Computed values

compound & method & remark & formation energy when neutral (from solid Sb and α-S) [eV] \\
\hline
Sb_S defect in a free-standing 2H-MoS2 monolayer & rev-vdW-DF2 & not checked against measurements & 2.43 \\